Simulation summary

crystal & symmetry & functional & remark & energy of mixing from Cs2Tl2Cl3F3 and Cs2Ga2Cl3F3 in the R3m structure [meV/atom] \\
\hline
rhombohedral GaTlCs$_{2}$Cl$_{3}$F$_{3}$ & No. 160 & DFT-PBE & doubtful: the cell and its end members may not have kept one structure & 137.6 \\